DFT results

Calculations on the (110) facet of B3 ZnO (8.2 Å film) with HSE06@PBE yield a calculated band gap of 2.8 eV. In the lab, bulk ZnO (zinc blende, F-43m) shows a band gap of 3.27 eV.

Calculations on cubic Li2S with HSE06+D3(BJ)-ATM yield a calculated band gap of 4.3 eV.

With GGA-PBEsol, we obtain for the (11-20) surface of Ga2CS (space group R3m) (5.3 Å film) a calculated band gap of 0.4 eV.

Calculations on the (100) facet of costibite (CoSbS) (9.1 Å film) with GGA-PBEsol yield a calculated band gap of 0.0 eV. When bulk CoSbS (Pbca) is measured, the band gap is 0.69 eV (thermal gap from high-temperature resistivity, Arrhenius fit of resistivity).